crystal & case & theory & remark & result \\
\hline
Ta/Al(111) (single adatom, 3% biaxial compression) & - & r2SCAN+rVV10 & not checked against measurements; the adatom is metastable, as it's lower once it enters or rearranges the surface & adatom migration barrier for hopping in the most favorable direction 0.641 eV \\
(Zn, Ge)-codoped w-AlN with Zn on 25% and Ge on 25% of cation sites & 0 GPa, one Al$_{24}$Zn$_{12}$Ge$_{12}$N$_{48}$ quasirandom supercell, spatially uniform +P to −P switching through P6_3/mmc & HSE06 on r2SCAN+rVV10 geometries & - & theoretical band gap (at the transition state) 1.87 eV \\